Simulation summary

Compound  Space group  measured  Method  G-modulus [GPa]  Elastic modulus [GPa]
ScTiN$_2$  R$\bar{3}$m  -  DFT-r2SCAN  193  462
MgV$_2$O$_3$  P$\bar{3}$m1  -  r2SCAN+U  114  282
TaBeB  I41md  -  DFT-r2SCAN  237  544
Sc$_3$Os$_3$Ge$_2$B  Pnma  -  DFT-r2SCAN  73  192
Co$_3$Ni$_2$Pt$_3$Cu  C2  -  DFT-r2SCAN  82  217
Ag$_3$AuIn$_2$Ga$_2$Te$_8$  P$\bar{4}$  -  r2SCAN+rVV10  16  43
Sr$_2$AlSiO$_6$  Fm$\bar{3}$m  -  DFT-r2SCAN  126  312
Zn$_2$Pt$_2$SnO$_8$  Pm  -  DFT-r2SCAN  65  175
Zr$_4$N$_3$Cl$_2$  P$\bar{3}$m1  -  DFT (LDA)  35  92
MgO2  P-6m2  -  DFT-r2SCAN  59  155
MgAl2O4 spinel  Fd-3m  shear modulus = 108 GPa (spinel, single crystal, 298 K, Hill average from single-crystal elastic constants), Young's modulus = 260 GPa (spinel, 298 K)  DFT-r2SCAN  107  272
B6 Dy1 Fe2  Immm  -  DFT-r2SCAN  170  403
scheelite-type lead molybdenum oxide  -  shear modulus = 24 GPa, Young's modulus = 66 GPa  r2SCAN+U  26  70
TaW$_4$SiB$_2$  I4/mcm  -  DFT-r2SCAN  172  435
Cs$_2$Cd$_3$Te$_4$  P2/c  -  r2SCAN+rVV10  10  27
MgZn$_2$O$_3$  P3m1  -  DFT-r2SCAN  45  122
aluminium antimonate (AlSbO$_4$)  I4$_1$md  -  DFT-r2SCAN  131  328
HoRuGe  Pnma  -  DFT-r2SCAN  51  137
Pd$_6$O$_3$BrCl$_5$  I$\bar{4}$m2  -  DFT-r2SCAN  13  36
Ba$_2$ErCl$_7$  P2$_1$/c  -  r2SCAN+rVV10  16  43
Cs$_6$TlGaSb$_4$  Cm  -  DFT-r2SCAN  4  11
Zr4Mo4Ge3C5  P-3m1  -  DFT-PBEsol  104  268
Hf$_2$CoCuSn$_2$  P$\bar{4}$m2  -  DFT-r2SCAN  80  200
8H-carborundum  -  SiC (hexagonal (α)): shear modulus = 192 GPa (ceramic, 293 K, high purity, hot-pressed powder); SiC (phase not stated): Young's modulus = 430 GPa (fibre)  DFT-r2SCAN  202  467